{"compound": "low-density a-InGaZnO4 model with ρ = 5.24 g·cm⁻³", "system": "O atom (neighbours Zn at 1.84 Å (which has 3 O), Ga at 1.85 Å (4 O), Zn at 1.89 Å (3 O); 2.8 Å from the defect) at an O vacancy (charge +2; the missing O was bonded to 1 In and 3 Zn; nearest metals In at 2.2 Å, Zn at 2.3 Å, Zn at 2.4 Å, Zn at 2.5 Å and Ga at 3.6 Å)", "method": "r²SCAN", "remark": "such values missed their lab check; a learned potential made the glass; includes a lasting rearrangement of the glass", "quadrupole coupling C_Q of ¹⁷O [MHz]": 5.16, "field-gradient asymmetry η": 0.47}